DFT results

- cyclo[C(CHC)CHCHCHCH] adsorbed on Ru(0001) precovered with 3.9 O per nm², in-plane cell area 1.02 nm²: RPBE//rev-vdW-DF2 (remark: the same calculation in rev-vdW-DF2 missed its lab check on clean surfaces; the layer rearranges into a higher form than its reference, and a lower one may exist) formation energy relative to CH₄(g) and H₂(g) 9.02 eV, adsorption energy penalty vs. the clean surface (positive = weaker binding) 0.79 eV
- reaction Ti(N(CH3)2)Cl* → TiCl* + N(CH3)2* on Si-terminated C49-TiSi2(021) (axes a < c < b): harmonic transition-state theory on RPBE//rev-vdW-DF2 base-10 logarithm of the forward reaction rate constant in s⁻¹ at 200 °C 13.0, base-10 logarithm of the forward reaction rate constant in s⁻¹ at 300 °C 13.1, base-10 logarithm of the forward reaction rate constant in s⁻¹ at 400 °C 13.1, log10(k_rev/s⁻¹) at 300 °C, per site at unit coverages 11.3
- OH-covered SiO₂ (0001) surface (α-quartz model) with 9.7 silanediol-type hydroxyls per nm², counted as OH, etch step (*O)2SiF(OH) + HF(g) → (*O)SiF2(OH) + *OH (HF breaking the Si-O back bond), surface area of 1.44 nm² per cell: rev-vdW-DF2//r2SCAN+rVV10 (remark: not checked against measurements) initial-state adsorption energy E_ads (negative values indicate binding) -0.52 eV, energy of the product relative to the separated reactants 0.01 eV, lowest reaction energy found among the sites, separated reactants to product -0.25 eV
- TiN(111) covered by 2/3 ML O + 1/3 ML OH, both on the N sites that continue the bulk lattice, C atom (in C4H8O; bonded to 2 H and 2 C; one of 2 alike) of reacted butanal (turned into C4H9O2 (with OH from the slab, on Ti)), surface concentration Γ = 1.08 nm⁻²: r2SCAN ΔSCF on r2SCAN+rVV10 geometries (remark: not checked against measurements; an idealized termination; other products may be lower; the hole is probably overscreened in this small cell) core-level C 1s binding-energy shift (relative to C bonded to 2 H and 2 C in gaseous butanal, 1.52 and 1.52 Å from its heavy neighbours, after adding the adsorbate-free surface's work function) -2.37 eV, final-state (screening) part of the C 1s shift (relative to C bonded to 2 H and 2 C in gaseous butanal, 1.52 and 1.52 Å from its heavy neighbours, after adding the adsorbate-free surface's work function) -1.51 eV
- dissociation of IrO(chd)* into IrO* and chd* on Ir(211), chd: 1,3-cyclohexadiene: harmonic transition-state theory on RPBE//rev-vdW-DF2 (remark: DFT didn't follow the whole path) base-10 logarithm of the forward reaction rate constant in s⁻¹ at 200 °C 11.9, base-10 logarithm of the forward reaction rate constant in s⁻¹ at 300 °C 12.1, base-10 logarithm of the forward reaction rate constant in s⁻¹ at 400 °C 12.2, log10(k_rev/s⁻¹) at 300 °C, per site at unit coverages -1.4
- H adatom on Mo(110) already carrying 2.7 N(CH₃)₂ species/nm², in-plane cell area 1.12 nm²: rev-vdW-DF2 net QTAIM charge on the adsorbate -0.48 e, work-function difference between the surface with and without the adsorbate -0.01 eV, ω_max of the adsorbate (harmonic) 1163 1/cm
- P63mc 4H-SiC with 2.08% As occupancy of the C sublattice (1.0×10²¹ cm⁻³), dopants: neutral and periodic, site: hexagonal, neighbors: 4 Si, lattice: undoped r2SCAN, site symmetry: 3m, SOC: off: TASK on r2SCAN geometries (remark: not checked against measurements; another form is close in energy, and other methods may prefer it) zone-folding-corrected Fermi velocity ratio vF(doped)/vF(undoped band) 0.98, spectral weight of the unfolded band at the Fermi surface 95 %, relative As weight in the band's Fermi-surface states 2.3 %, projection of the pristine host band onto the atom the dopant replaces, at the Fermi surface 0.4 %
- Cl atom elimination from SF₄Cl upon gas-phase electron capture to leave the SF₄⁻ anion: PBE0-D3(BJ)//ωB97X-D3(BJ) (remark: not checked against measurements) thermochemical threshold at 0 K -1.25 eV
- the gas-phase dissociative electron attachment e⁻ + TeH(SH) → Te(SH)⁻ + H: CCSD(T)//ωB97X-D3(BJ) (remark: not checked against measurements) thermochemical threshold at 0 K 0.54 eV
- InGaZnO4 (space group P2/m), Zn on Ga's site next to Zn on Ga's site, Ga and Zn ordered in rows, charge +1, spin 3/2, about Cs symmetry, nucleus: O with 3 Zn at 2.00 to 2.01 Å, with the most spin: DD-PBE0 on HSE06 geometries ¹⁷O hyperfine coupling (Axx + Ayy + Azz)/3 -17.7 MHz, uniaxial hyperfine constant b of the oxygen-17 nucleus (A∥ = a + 2b) -41.6 MHz, ¹⁷O quadrupole coupling constant -13.6 MHz, local spin population from Voronoi analysis 0.832 electrons
- CH₃CH₂CH₂(ads) on NiSi(111) with Ni/Si termination: optB88-vdW//rev-vdW-DF2 (remark: the same calculation in rev-vdW-DF2 missed its lab check) formation energy relative to CH₄(g) and H₂(g) 0.69 eV
- gas-phase dissociative ionization e⁻ + LaH(vinyl)2 → LaH(vinyl) + C2H3⁺ + 2 e⁻: r2SCAN-D4//ωB97X-D3(BJ) (remark: not checked against measurements) thermochemical threshold at 0 K 11.87 eV
- a free-standing (010) film of 4 cation layers cut from polar orthorhombic (Pca21) HfO2, polar axis c, with 2 H2O taken up on each face per 26 Å² cell: r2SCAN+rVV10 (remark: not checked against measurements) polar displacement at the film center normalized to the bulk value (along the bulk polar direction) 106 %, size of the in-plane polar shift between the cation and anion sublattices in the middle of the film 0.305 Å, mid-film cation–anion polar displacement (out-of-plane magnitude) 0.000 Å
- clean Si(001)-2×1 with rebonded SB steps, reaction SiH3Cl(g) → SiH2Cl* + H* (dissociative adsorption) at two neighbouring rebonded atoms at a step's foot (bare Si and bare Si), 4.73 nm² cell: transition-state theory on HSE06-D3(BJ)//r2SCAN+rVV10 (remark: r2SCAN+rVV10 missed its lab check on barriers; the steps were kept buckled, though a level form with spins is lower in some methods) log10 of the reaction rate per free site in s⁻¹ from the gas at 1 Torr and 600 °C 4.7, log10 of the reaction rate per free site in s⁻¹ from the gas at 1 Torr and 800 °C 4.2, log10 of the reaction rate per free site in s⁻¹ from the gas at 1 Torr and 1000 °C 4.0, log10 of the surface reaction rate constant in s⁻¹, starting from the adsorbed state, at 400 °C 11.2, log10 of the surface reaction rate constant in s⁻¹, starting from the adsorbed state, at 600 °C 11.4, log10 of the surface reaction rate constant in s⁻¹, starting from the adsorbed state, at 800 °C 11.4
- bare Cu(111), N atom (bonded to 2 N, and to Cu of the surface) of intact adsorbed benzotriazole, coverage 1.14 per nm²: PBEsol ΔSCF on r2SCAN+rVV10 geometries (remark: not checked against measurements) core-level N 1s binding-energy shift (relative to N bonded to 2 N in gaseous benzotriazole, after adding the adsorbate-free surface's work function) -1.11 eV
- gaseous ZnMe(CH2tBu), name: methyl(neopentyl)zinc: ωB97M-V//ωB97X-D3(BJ) C 2p component of the MO emptied upon vertical ionization 86 %, C 2s component of the MO emptied upon vertical ionization 6 %, proportion of the orbital vacated on vertical ionisation lying outside the occupied shells of the free atoms 4 %, rms radius of the orbital vacated by ionization without geometry relaxation 2.2 Å